Calculated properties

silver thioaluminate (AgAlS$_{2}$) (P3m1, trigonal) (+3% shear strain between [1-100] and [0001]) was studied in DFT-r2SCAN (remark: doubtful), where its hole mass (harmonic mean over directions) equals 0.725 m_e. C14H24Ge2 (C2/m) was studied in r2SCAN+D3(BJ) (remark: doubtful), where its hole mass (harmonic mean over directions) equals 2.684 m_e. Within r2SCAN+D3(BJ), CdI2-type hafnium(IV) selenide (+3% uniaxial strain along [0001]) is found to have a hole mass (harmonic mean over directions) of 0.275 m_e, an energy relative to the unstrained cell of 1.998 meV/atom and a uniaxial stress, positive in tension of 0.851 GPa. Pb$_{2}$ZrSnO$_{6}$ (Pmm2, orthorhombic) (+2% biaxial strain in the (001) plane) was studied in TASK (remark: doubtful), where its hole mass (harmonic mean over directions) equals 1.783 m_e. Tl$_{2}$HfBr$_{5}$I (I4mm, tetragonal) was studied in r2SCAN+rVV10, where its hole mass (harmonic mean over directions) equals 0.793 m_e and its median energy of the optical transitions equals 6.242 eV. Within SG4, RbY$_{2}$TlSe$_{4}$ (P-6m2, hexagonal) is found to have a hole mass (harmonic mean over directions) of 0.601 m_e. Sb2O3 (P21/m) was studied in vdW-DF2 (remark: doubtful), where its hole mass (harmonic mean over directions) equals 1.391 m_e. Within r2SCAN+D3(BJ), C$_{7}$H$_{5}$NO$_{5}$ (P-1, triclinic) (+0.75% biaxial strain in the (001) plane) (remark: doubtful) is found to have a hole mass (harmonic mean over directions) of 3.457 m_e. Ga$_{2}$AlB$_{2}$As$_{5}$ (Cm, monoclinic) (+1% biaxial strain in the (010) plane, other dimensions held) was studied in DFT-r2SCAN, where its hole mass (harmonic mean over directions) equals 0.201 m_e, its energy relative to the unstrained cell equals 2.831 meV/atom and its mean in-plane stress, positive in tension equals 2.347 GPa. PbB$_{2}$F$_{8}$ (P-3m1, trigonal) was studied in r2SCAN+rVV10, where its hole mass (harmonic mean over directions) equals 2.501 m_e. Within rVV10, POF (P2$_{1}$, monoclinic) (+1.2% uniaxial strain along [001]) (remark: doubtful) is found to have a hole mass (harmonic mean over directions) of 1.187 m_e. CaNa$_{2}$Se$_{2}$ (P-3m1, trigonal) (on the lattice of CaAg2Se2) was studied in PBEsol+D3(BJ), where its hole mass (harmonic mean over directions) equals 1.065 m_e. RbMg3CdP3 (Pmm2) was studied in WC (remark: doubtful), where its hole mass (harmonic mean over directions) equals 0.867 m_e. Mg$_{3}$WN$_{4}$ (C2/m, monoclinic) (+0.5% biaxial strain in the (001) plane) was studied in DFT-PBEsol, where its hole mass (harmonic mean over directions) equals 0.734 m_e, its energy relative to the unstrained cell equals 0.233 meV/atom and its mean in-plane stress, positive in tension equals 0.715 GPa. 9R-ZnS (R3m) was studied in DFT-r2SCAN, where its hole mass (harmonic mean over directions) equals 0.439 m_e, its shear modulus (Hill average) equals 35.43 GPa, its Young's modulus (Hill average) equals 92.37 GPa, its elastic constant C11 equals 129.2 GPa and its elastic constant C12 equals 58.80 GPa. In the lab, ZnS (cubic, F-43m) shows a shear modulus of 33 GPa (polycrystal, 293 K). In the lab, ZnS (phase not stated) shows a hole mass of 0.58 m_e and a Young's modulus of 74.5 GPa (CVD). Within MVS, Zn$_{2}$SeO (P-4m2, tetragonal) (remark: doubtful) is found to have a hole mass (harmonic mean over directions) of 0.697 m_e. Within DFT-PBEsol, InAl$_{5}$Sb$_{6}$ (Pm, monoclinic) is found to have a hole mass (harmonic mean over directions) of 0.163 m_e. LaAlSiO (P6$_{3}$mc, hexagonal) (at 5 GPa) was studied in DFT-PBEsol, where its hole mass (harmonic mean over directions) equals 0.830 m_e. caesium metaarsenite (CsAsO$_{2}$) (P3$_{1}$21, trigonal) was studied in DFT-PBEsol, where its hole mass (harmonic mean over directions) equals 0.589 m_e. Mg2ZrTiO6 (R3) (+1.2% biaxial strain in the (11-20) plane) was studied in DFT-PBEsol, where its hole mass (harmonic mean over directions) equals 1.911 m_e, its energy relative to the unstrained cell equals 2.500 meV/atom and its mean in-plane stress, positive in tension equals 3.319 GPa. Within DFT-PBEsol, SnGeSi$_{4}$N$_{8}$ (Pm, monoclinic) (-0.5% uniaxial strain along [100]) (remark: doubtful) is found to have a hole mass (harmonic mean over directions) of 1.476 m_e. Within WC, Pb$_{4}$O$_{2}$TeSe (Amm2, orthorhombic) is found to have a hole mass (harmonic mean over directions) of 0.456 m_e. MgZn$_{5}$S$_{3}$Te$_{3}$ (P3m1, trigonal) (+1.5% uniaxial strain along [11-20], other dimensions held) was studied in DFT-PBEsol, where its hole mass (harmonic mean over directions) equals 0.244 m_e, its energy relative to the unstrained cell equals 1.335 meV/atom and its uniaxial stress, positive in tension equals 1.339 GPa. C$_{4}$H$_{12}$F$_{4}$O$_{2}$Se$_{2}$Sn$_{2}$ (P-1, triclinic) (-2.4% uniaxial strain along [100]) was studied in r2SCAN+D3(BJ)-ATM, where its hole mass (harmonic mean over directions) equals 2.441 m_e.